The step along [1-11] on the (110) surface of RuAl (Pm-3m) (unreconstructed, one layer high, from the vicinal (3 2 -1) surface with terraces 6.1 Å wide, for the Al atom with 8 neighbours within 3.09 Å) was studied in PBEsol, where its displacement u⊥ from the bulk lattice site (normal to the vicinal plane, positive outwards) equals -0.07 Å and its mean bond strain with respect to the bulk crystal equals -1.2 %.
The step along [1-10] on the (110) surface of NiAl (Pm-3m) (unreconstructed, one layer high, from the vicinal (2 2 -1) surface with terraces 5.7 Å wide, second lowest-energy edge termination in PBEsol at midway chemical potentials, whose least coordinated atom is Ni with 7 neighbours, with 0.5 fewer Al atoms per period than the crystal and its terraces would have, for the Al atom with 9 neighbours within 2.98 Å) was studied in PBEsol, where its displacement u⊥ from the bulk lattice site (normal to the vicinal plane, positive outwards) equals 0.04 Å and its mean bond strain with respect to the bulk crystal equals -0.1 %.
The open [11-2] step on the (111) surface of Al3Sc (L12 structure, unreconstructed, one layer high, from the vicinal (243) surface with terraces 8.6 Å wide, lowest-energy edge termination in PBEsol at midway chemical potentials, whose least coordinated atom is Sc with 6 neighbours, with 0.33 more Sc atoms per period than the crystal and its terraces would have, for the Al atom with 6 neighbours within 3.46 Å) was studied in PBEsol, where its displacement u⊥ from the bulk lattice site (normal to the vicinal plane, positive outwards) equals -0.16 Å and its mean bond strain with respect to the bulk crystal equals -2.4 %.
The (110) surface of NiSi2 (Fm-3m) (fluorite-type structure, 17.1 Å slab, relaxed in the 1×1 cell, cut between atomic planes 1.90 Å apart, with Ni and Si outermost on both sides, for the Si atom 1.87 Å below the outermost atom) was studied in r²SCAN, where its outward displacement from the ideal bulk position equals 0.05 Å, its lateral displacement relative to the bulk-terminated position equals 0.00 Å, its net Bader charge equals 0.59 e and its minimum Si-Ni distance equals 2.246 Å.
Within PBEsol, the densely packed, square-faceted A step on the (111) facet of CoSi2 (fluorite structure, unreconstructed, terrace ending in a whole Si-Co-Si layer, one layer high, from the vicinal (113) surface with terraces 5.4 Å wide, second lowest-energy edge termination in PBEsol at midway chemical potentials, whose least coordinated atom is Si with 5 neighbours, stoichiometric, for the Si atom with 9 neighbours within 2.76 Å) is found to have a displacement u⊥ from the bulk lattice site (normal to the vicinal plane, positive outwards) of 0.03 Å and a mean bond strain with respect to the bulk crystal of 0.1 %.
Within PBEsol, the triangular-microfaceted close-packed step (B step) between N-terminated (111) terraces of TiN (Fm-3m) (stepped (221) surface, 8.6 Å terraces separated by unreconstructed monolayer-high steps, edge termination favored by PBEsol at the middle of the chemical potential range, least coordinated site N with 3 neighbors, 0.67 N atoms per period short of the bulk-plus-terrace count, evaluated for the N atom having 4 neighbors in a 2.53 Å radius) is found to have a displacement u⊥ from the bulk lattice site (normal to the vicinal plane, positive outwards) of -0.13 Å and a mean bond strain with respect to the bulk crystal of -3.9 %.
A kink in the B step (close-packed, with a triangular microfacet) on the (111) surface of Rh (Fm-3m) (unreconstructed, from the vicinal (9 11 5) surface with kinks 6.7 Å apart and terraces 7.7 Å wide, for the Rh atom with 8 neighbours within 3.20 Å) was studied in PBEsol, where its displacement u⊥ from the bulk lattice site (normal to the vicinal plane, positive outwards) equals -0.09 Å, its mean bond strain with respect to the bulk crystal equals -1.3 % and its centre of gravity of the occupied d states referenced to the Fermi energy equals -2.48 eV.
Within PBEsol, the A step (close-packed, with a square microfacet) on the (111) surface of Al (Fm-3m) (unreconstructed, one layer high, from the vicinal (112) surface with terraces 6.6 Å wide, for the Al atom with 10 neighbours within 3.41 Å) is found to have a displacement u⊥ from the bulk lattice site (normal to the vicinal plane, positive outwards) of 0.12 Å and a mean bond strain with respect to the bulk crystal of 0.7 %.